First-principles data

| Compound | System | Method | Remark | Segregation energy from the film's middle (negative if favorable) [eV per Sr] |
|---|---|---|---|---|
| antipolar Pbca ZrO2 (001) slab in vacuum (6 cation layers) | indexed on a 10.1 × 5.3 × 5.1 Å cell, bare, doped with 1 Sr for Zr and 1 O vacancy per 53 Å² cell, dopants in the second cation layer | PBEsol on r2SCAN+rVV10 geometries | the same calculation in r2SCAN+rVV10 missed its lab check; includes a lasting rearrangement of the host; the doped film is only metastable with the dopants in the middle; includes a rearrangement of a face with the dopants in the middle | -1.102 |